Computed values

crystal; space group; case; functional; remark; result
BaPt4Pd8; C2/m; neutral Pd vacancy (10-fold site), 26-atom cell; DFT-r2SCAN; -; density of states within about 0.4 eV of the Fermi energy 1.157 states/eV per atom
trigonal Au₃In₄Sn₂; P3̄m1, No. 164; point defect V_Sn[0], periodic cell with 36 atoms; DFT-HSE06; -; density of states within about 0.4 eV of the Fermi energy 0.334 states/eV per atom
Mn3Si; Fm-3m; Cr substituting for Si, 1 in 8; SOGGA; doubtful; "density of states within about 0.4 eV of the Fermi energy 1.390 states/eV per atom; spin polarization ratio near the Fermi energy 28.89 %; net spin magnetisation per cell 50.32 μB; maximum site-projected spin moment 2.691 μB"
tetragonal CaMg₄Au₂; P4₂/mnm, No. 136; -; rev-vdW-DF2; -; density of states within about 0.4 eV of the Fermi energy 0.413 states/eV per atom
trigonal ordered PtS₀.₂₅Se₁.₂₅Te₀.₅; P3m1, No. 156; point defect As_Se (site 1 of 5), substituted fraction x = 1/15; rVV10; -; density of states within about 0.4 eV of the Fermi energy 0.327 states/eV per atom
tetragonal Cu₂NiZnTe₄; I4̄2m, No. 121; -; DFT-HSE06; doubtful: it relaxed to a cell whose proportions differ from the given one's by over 8%; density of states within about 0.4 eV of the Fermi energy 0.495 states/eV per atom
Pd8Zn2Se; P4/mmm; -; DFT-r2SCAN; -; density of states within about 0.4 eV of the Fermi energy 0.629 states/eV per atom
Ti3Zn2N; P4132; -; MS0; -; density of states within about 0.4 eV of the Fermi energy 0.878 states/eV per atom
Pd8CuIn2; C2/m; -; r2SCAN+SOC; -; density of states within about 0.4 eV of the Fermi energy 0.564 states/eV per atom
tetragonal FeIrO₄; I4₁md, No. 109; point defect V_Fe[0], periodic cell with 24 atoms; DFT-r2SCAN; -; "density of states within about 0.4 eV of the Fermi energy 0.399 states/eV per atom; spin polarization ratio near the Fermi energy -11.97 %; net spin magnetisation per cell 1.428 μB; maximum site-projected spin moment 3.494 μB"
monoclinic Ti₂TlInSn₂; Pm, No. 6; -; DFT-r2SCAN; -; density of states within about 0.4 eV of the Fermi energy 0.538 states/eV per atom
tetragonal Yb₂CdS₄; I4₁/amd, No. 141; -; vdW-DF2; -; density of states within about 0.4 eV of the Fermi energy 0.003 states/eV per atom
CuFeCoGe2; Pmma; -; AM05; -; density of states within about 0.4 eV of the Fermi energy 0.672 states/eV per atom
rhombohedral Sc₃Ti₅N₈; R3̄m, No. 166; point defect O_N (next to 3 Sc and 3 Ti), 6.25% O doping; DFT-r2SCAN; -; density of states within about 0.4 eV of the Fermi energy 0.370 states/eV per atom
Nb3Ir; Pm-3n; -; HISS; doubtful: the average over energy may be far from the value at the Fermi level itself, and can even change the other way; density of states within about 0.4 eV of the Fermi energy 0.412 states/eV per atom
hexagonal MgIrGe; P6̄2m, No. 189; -; DFT (LDA); -; density of states within about 0.4 eV of the Fermi energy 0.331 states/eV per atom
monoclinic ordered PtS₀.₅Se₀.₇₅Te₀.₇₅; Pm, No. 6; point defect I_Te (site 2 of 3), 8.33% I doping; rev-vdW-DF2; -; density of states within about 0.4 eV of the Fermi energy 0.318 states/eV per atom
CdI2-type TiTe₂; -; point defect Ga_Ti, substituted fraction x = 1/9; DFT-r2SCAN; -; density of states within about 0.4 eV of the Fermi energy 0.452 states/eV per atom
tetragonal Ca₂RuNiGe₂; P4̄m2, No. 115; -; vdW-DF2; -; density of states within about 0.4 eV of the Fermi energy 0.654 states/eV per atom
monoclinic MoAl₄; Cm, No. 8; -; WC; -; density of states within about 0.4 eV of the Fermi energy 0.368 states/eV per atom
fluorite-type PtGa₂; -; -; N12; doubtful; density of states within about 0.4 eV of the Fermi energy 0.359 states/eV per atom
tetragonal Hf₅Te₄; I4/m, No. 87; point defect Se_Te, substituted fraction x = 1/12; DFT-PBEsol; -; density of states within about 0.4 eV of the Fermi energy 0.549 states/eV per atom
Ti6Ru7Al16; Fm-3m; neutral Ru vacancy (site 2 of 2), 29-atom cell; WC; -; density of states within about 0.4 eV of the Fermi energy 0.716 states/eV per atom
tetragonal Nb₂Te; P4/nmm, No. 129; point defect V_Nb[0] (13-fold site), periodic cell with 24 atoms; HSE06+D3(BJ); -; density of states within about 0.4 eV of the Fermi energy 0.453 states/eV per atom